1. Rh2Te (Pnma): r²SCAN resistivity times mean free path along worst axis 78.4 ×10⁻¹⁶ Ω m²
2. LiYb3Cd2 (P-3m1): r²SCAN plasma frequency 3.44 eV, rms Fermi velocity 3.45 ×10⁵ m/s, resistivity times mean free path 15.9 ×10⁻¹⁶ Ω m², lowest plasma frequency 3.39 eV, highest plasma frequency 3.54 eV, resistivity times mean free path along best axis 15.4 ×10⁻¹⁶ Ω m²
3. AgZnSb (Aem2): r²SCAN (remark: metallic, and in good metals electrons carry most of the heat) bulk over shear modulus 2.83, longitudinal sound speed 3.50 km/s, transverse sound speed 1.71 km/s, mean sound speed 1.93 km/s, Debye temperature 201 K, minimum lattice thermal conductivity 0.47 W/(m K)
4. C4H14N16O2 (P-1): r2SCAN+rVV10 distance to the next valence band 0.54 eV